Simulation summary

We ran r²SCAN ΔSCF on r²SCAN+rVV10 geometries on a surface Hf atom (bonded to 4 F and O, and to N of the adsorbate; 0.1 Å above the adsorbate-free surface's top heavy atom) beside intact adsorbed Hf(NEtMe)4 on HfO2(-111) (monoclinic, fluorinated, F coverage 18.3 nm⁻²) (coverage 0.76 per nm²) (remark: its lab check passed, but had no case like this; the surface is metastable, as it has a lower form; its calibration, in a metal, may not carry over; a bond of the surface opens; less sure, as electrons probably drifted into a level that the hole pulls down; less sure for a transition metal in a compound) and found that its core-level Hf 4f7/2 binding energy (from the vacuum level of the adsorbate-free surface, calibrated to one measured line) is 24.15 eV.